With PBEsol on HSE06 geometries, we obtain for As on Si's site in beta-Si3N4 [P63/m] (charge 0, spin 1/2, about Cs symmetry, nucleus: Si with 4 N at 1.68 to 1.73 Å, 3.02 Å from the atom with the most spin, mean of 2 alike) (remark: this charge is never the stable one; the isotropic part lacks core polarization) a ²⁹Si a_iso of -20.5 MHz and an anisotropic part b of the silicon-29 hyperfine interaction (where A∥ = a + 2b) of -3.19 MHz.
Calculations on O on C's site in 3C-SiC [F-43m] (3C polytype, charge +1, spin 1/2, about Td symmetry, nucleus: Si with 4 C at 1.87 to 1.89 Å, 3.09 Å from the atom with the most spin, mean of 12 alike) with DFT-HSE06 (remark: the cell is far too small for this state; the isotropic part lacks core polarization) yield a ²⁹Si a_iso of -0.72 MHz and an anisotropic part b of the silicon-29 hyperfine interaction (where A∥ = a + 2b) of -0.68 MHz.